We ran r2SCAN+rVV10 on hexagonal La3TaBi2Sb3 (P63/mcm, #193) and found that its density is 8.96 g cm⁻³, its energy relative to competing phases is 57 meV per atom, its cohesive energy Ec is 4.80 eV per atom and its electronic DOS g(EF) is 0.32 per eV per atom. We ran r²SCAN on hexagonal SrAlSn (P63mc, #186) and found that its density is 4.38 g cm⁻³, its energy relative to competing phases is 34 meV per atom, its cohesive energy Ec is 3.38 eV per atom and its electronic DOS g(EF) is 0.39 per eV per atom. We ran r2SCAN+rVV10 on rhombohedral La4Th (R-3m, #166) and found that its density is 7.48 g cm⁻³, its energy relative to competing phases is 10 meV per atom, its cohesive energy Ec is 4.64 eV per atom and its electronic DOS g(EF) is 1.26 per eV per atom. We ran r²SCAN on YN6 (P63/m) and found that its density is 2.48 g cm⁻³, its energy relative to competing phases is 370 meV per atom, its cohesive energy Ec is 4.89 eV per atom and its electronic DOS g(EF) is 0.37 per eV per atom.